monoclinic HfO2, C_O-Ta_Hf, charge -2, spin 1/2, on the O site with 4 Hf at a mean 2.20 Å, about C1 symmetry, nucleus: Hf with 6 O at 2.08 to 2.30 Å and 1 C at 2.15 Å, 3.9 Å from the atom with the most spin
functional: DD-PBE0 on HSE06 geometries
remark: hardly checked against measurements for such a metal; the isotropic part lacks core polarization
Hf-177 isotropic HFCC: 11.8 MHz
¹⁷⁷Hf anisotropic hyperfine parameter b (A∥ = a + 2b): 0.97 MHz

HfZrO4 (Pc), Y on Zr's site next to Y on Zr's site, polar orthorhombic phase, Hf and Zr in alternate (001) planes, charge -1, spin 1/2, about C1 symmetry, nucleus: Hf with 7 O at 2.09 to 2.25 Å, 2.1 Å from the atom with the most spin
functional: DD-PBE0 on HSE06 geometries
remark: this charge is never the stable one; the isotropic part lacks core polarization
Hf-177 isotropic HFCC: -18.8 MHz
¹⁷⁷Hf anisotropic hyperfine parameter b (A∥ = a + 2b): -0.63 MHz